Simulation summary

With r2SCAN, we obtain for a Ca dopant on a Mn site in full-Heusler Fe₂MnSi (on 1 of 8 sublattice sites) (remark: doubtful) an electronic DOS in a window of about ±0.4 eV centered on the Fermi energy of 0.519 states/eV per atom, a DOS spin polarization near EF of 48.77 %, a total spin moment ms of the cell of 19 μ_B and a maximum site-projected spin moment of 2.987 μ_B.
With AM05, we obtain for PbTa₈ (I4/mmm, tetragonal) an electronic DOS in a window of about ±0.4 eV centered on the Fermi energy of 0.968 states/eV per atom.
With LDA+SOC, we obtain for Ni₃Pt₂Si₂ (C2/m, monoclinic) an electronic DOS in a window of about ±0.4 eV centered on the Fermi energy of 0.540 states/eV per atom.
With optB88-vdW, we obtain for a Ta dopant on an Y site (next to 12 Si) in RhSi₃Y₂ (P6₃/mmc, hexagonal) (on 1 of 8 sublattice sites) an electronic DOS in a window of about ±0.4 eV centered on the Fermi energy of 0.321 states/eV per atom.
Calculations on Mn₃Pd₄Zn (I4/mmm, tetragonal) with optPBE-vdW yield an electronic DOS in a window of about ±0.4 eV centered on the Fermi energy of 0.402 states/eV per atom and a maximum site-projected spin moment of 3.877 μ_B.
With PBEsol, we obtain for Sc3RuRh2Ga3 (P-62m) an electronic DOS in a window of about ±0.4 eV centered on the Fermi energy of 0.714 states/eV per atom.
With vdW-DF3-opt2, we obtain for a Ga dopant on a Pd site in B2 CuPd (on 1 of 16 sublattice sites) an electronic DOS in a window of about ±0.4 eV centered on the Fermi energy of 0.617 states/eV per atom.
Calculations on Sn substituting for Al (site 1 of 4) in CuAl3 (R-3m) (1 in 24) with r2SCAN yield an electronic DOS in a window of about ±0.4 eV centered on the Fermi energy of 0.364 states/eV per atom.
With SOGGA, we obtain for a neutral Ga antisite on the Sn site in Au₇GaSb₂Sn₂ (I4/mmm, tetragonal) (24-atom supercell) an electronic DOS in a window of about ±0.4 eV centered on the Fermi energy of 0.451 states/eV per atom.
Calculations on Nb₅Ta₅W₂ (C2/m, monoclinic) with MS-PBEl yield an electronic DOS in a window of about ±0.4 eV centered on the Fermi energy of 1.128 states/eV per atom.
Calculations on the neutral H interstitial in MgNbPt₂ (P4/mmm, tetragonal) (32-atom supercell) with LDA yield an electronic DOS in a window of about ±0.4 eV centered on the Fermi energy of 0.426 states/eV per atom.
Calculations on Au₂PtY (I4̄m2, tetragonal) with r2SCAN+SOC yield an electronic DOS in a window of about ±0.4 eV centered on the Fermi energy of 0.327 states/eV per atom.
With HSE06, we obtain for a Fe dopant on a Sn site in CoMn₂Sn (F4̄3m, cubic) (12.5% Fe-doped) (remark: doubtful: the run may have ended in a false, metastable or unconverged electronic or spin state) an electronic DOS in a window of about ±0.4 eV centered on the Fermi energy of 0.240 states/eV per atom, a DOS spin polarization near EF of -8.01 %, a total spin moment ms of the cell of 82 μ_B and a maximum site-projected spin moment of 4.406 μ_B.
Calculations on Al₂Ge₂La (P3̄m1, trigonal) with PBEsol yield an electronic DOS in a window of about ±0.4 eV centered on the Fermi energy of 0.373 states/eV per atom.
With WC, we obtain for a Cd dopant on a Mn site in Co₂GeMn (Fm3̄m, cubic) (25% Cd-doped) an electronic DOS in a window of about ±0.4 eV centered on the Fermi energy of 0.504 states/eV per atom, a DOS spin polarization near EF of 41.63 %, a total spin moment ms of the cell of 15.05 μ_B and a maximum site-projected spin moment of 2.778 μ_B.
Calculations on Sn2Ge5 (Cm) with PBEsol yield an electronic DOS in a window of about ±0.4 eV centered on the Fermi energy of 0.092 states/eV per atom.